First-principles data

LiGaGe2N4 [I-4, tetragonal] by HSE06 -> net magnetic moment 0.00 μB per atom
Zn5S3F4 [C2221] by r2SCAN+rVV10 -> net magnetic moment 0.00 μB per atom